Computed values

In2 N2 P3 Sc3 in C2/m, no. 12 was studied in DFT-PBEsol (remark: doubtful: the cell and its end members may not have kept one structure), where its energy of mixing from In2Sc3N5 and In2Sc3P5 in the C2/m structure equals 153.7 meV/atom.